First-principles data

## Ga2In (space group I4/mmm, #139), +1% (001) biaxial strain
BEEF-vdW results
D(E) averaged from about 0.2 eV below to about 0.2 eV above E_F: 0.449 states/eV per atom
mean carrier speed at the Fermi energy: 12.26 10⁵ m/s

## AlGaNi2Sr (space group I-4m2, #119)
r2SCAN+rVV10 results
D(E) averaged from about 0.2 eV below to about 0.2 eV above E_F: 0.611 states/eV per atom

## CaCoNi2Ga4 (space group R-3m)
r²SCAN results
D(E) averaged from about 0.2 eV below to about 0.2 eV above E_F: 0.499 states/eV per atom

## Fe3Pd (space group Immm)
revTPSS results
D(E) averaged from about 0.2 eV below to about 0.2 eV above E_F: 0.747 states/eV per atom
mean carrier speed at the Fermi energy: 3.542 10⁵ m/s
spin polarization around the Fermi energy: -63.21 %
largest on-site spin moment: 2.746 μB